First-principles data

Calculations on SnZn2Ir4Hf (space group No. 123) with r2SCAN yield an unscreened free-carrier plasma energy ħω_p of 4.15 eV, a lowest principal unscreened plasma frequency of 3.65 eV, a lowest plasmon energy ħω_pl of 18.98 eV, a total solar absorptance of an opaque surface of 45 %, a visible light transmittance of a 10 nm film of 26 % and a width of the hyperbolic frequency range of 0.00 eV.
With r2SCAN, we obtain for MnMgCu2S4 (space group No. 121) an unscreened free-carrier plasma energy ħω_p of 2.02 eV, a lowest principal unscreened plasma frequency of 1.91 eV, a lowest plasmon energy ħω_pl of 1.63 eV, a photon-energy span of the clear window above the plasmon of 0.00 eV, a total solar absorptance of an opaque surface of 63 % and a visible light transmittance of a 10 nm film of 87 %.
Calculations on vanadium dioxide(B) with r²SCAN+U yield an unscreened free-carrier plasma energy ħω_p of 1.42 eV, a lowest principal unscreened plasma frequency of 0.24 eV, a lowest plasmon energy ħω_pl of 10.81 eV, an interband absorption onset energy of 0.31 eV, a total solar absorptance of an opaque surface of 77 % and a visible light transmittance of a 10 nm film of 73 %.
With r2SCAN, we obtain for Ir3V2Mg (space group No. 123) an unscreened free-carrier plasma energy ħω_p of 5.10 eV, a lowest principal unscreened plasma frequency of 3.69 eV, a lowest plasmon energy ħω_pl of 13.75 eV, a total solar absorptance of an opaque surface of 37 %, a visible light transmittance of a 10 nm film of 15 % and a width of the hyperbolic frequency range of 0.00 eV.